Computed values

Compound & Symmetry & Case & Theory & Remark & ΔE vs. I$\bar{4}$ order [meV atom⁻¹] \\
\hline
BeZnSi$_{2}$P$_{4}$ & No. 39 & - & vdW-DF3-opt1 & doubtful: it includes the strain energy of another functional's geometry & 38.30 \\
orthorhombic Ge1 Li2 S4 Zn1 & #42 & - & HSE & doubtful: it includes the strain energy of another functional's geometry & 22.74 \\
MgBeSnPbAs$_{4}$ & No. 5 & ordered, space group C2 & HSE & doubtful: it includes the strain energy of another functional's geometry & -6.012 \\
BiGa$_{2}$AlN$_{4}$ & No. 42 & - & GGA-PBEsol & doubtful: it relaxed to a cell whose proportions differ from the given one's by over 8% & -3.194 \\
LiAgIn$_{2}$Se$_{4}$ & No. 40 & - & optB88-vdW & doubtful: it includes the strain energy of another functional's geometry & 43.03 \\
BeHgPbSe$_{4}$ & No. 40 & - & DFT-LDA & doubtful: it includes the strain energy of another functional's geometry & 34.40 \\
CdSnZn$_{2}$Te$_{4}$ & No. 42 & - & r²SCAN & doubtful: it includes the strain energy of another functional's geometry & 15.95 \\
Ag$_{2}$InAsS$_{4}$ & No. 40 & - & HSE & doubtful: it includes the strain energy of another functional's geometry & -51.73 \\
stannite-type CZGeS & - & - & PBEsol+D3 & doubtful: it includes the strain energy of another functional's geometry & 5.697 \\
CuAgAl$_{2}$Te$_{4}$ & No. 1 & - & vdW-DF3-opt1 & doubtful: it includes the strain energy of another functional's geometry & 47.16 \\
Cd$_{4}$SeSPo$_{2}$ & No. 40 & - & HISS & doubtful: it includes the strain energy of another functional's geometry & 11.96 \\
HgZnSn$_{2}$Sb$_{4}$ & No. 39 & - & GAM & doubtful: it includes the strain energy of another functional's geometry & 14.31 \\
orthorhombic Ag2 Be1 Ge1 Se4 & #40 & - & MS-PBEl & doubtful: it includes the strain energy of another functional's geometry & 113.4 \\
SnGe$_{2}$C$_{4}$Si & No. 39 & - & HSE & - & 5.743 \\
NaAgTa$_{2}$N$_{4}$ & No. 5 & ordered, space group C2 & HSE & - & 2.071 \\
CdHgZn2S4 & P1 & - & DFT-LDA & doubtful: it includes the strain energy of another functional's geometry & 12.64 \\
ZnGa2Po4 & Ama2 & - & HSE & doubtful: it includes the strain energy of another functional's geometry & 15.10 \\
MgZnSn$_{2}$As$_{4}$ & No. 40 & - & WC & doubtful: it includes the strain energy of another functional's geometry & 27.96 \\
MgCdGe$_{2}$As$_{4}$ & No. 5 & ordered, space group C2 & GGA-PBEsol & - & 0.680 \\
AuAlSnSe$_{4}$ & No. 1 & - & GGA-PBEsol & doubtful & 32.77 \\
CuGaSiSe4 & Aem2 & - & DFT-LDA & doubtful: it includes the strain energy of another functional's geometry & 40.34 \\
Ag$_{2}$GaBSe$_{4}$ & No. 40 & - & WC & doubtful: it includes the strain energy of another functional's geometry & 70.53 \\
Cd$_{2}$GeSe$_{4}$ & No. 39 & - & r²SCAN & - & 69.94 \\
CuHg2GaS4 & Ama2 & - & r2SCAN0 & doubtful: it includes the strain energy of another functional's geometry & 12.31 \\